Simulation summary

formula & symmetry & system & theory & remark & result \\
\hline
Ba$_2$AgB$_2$Se$_6$ & C2/m & - & GGA-PBEsol & - & formation energy -0.80 eV/atom \\
CS2 & P42/mnm & +2.25% biaxial strain in the (001) plane, other dimensions held & r2SCAN+rVV10 & doubtful & hole conductivity effective mass (directional harmonic mean) 1.335 m₀ \\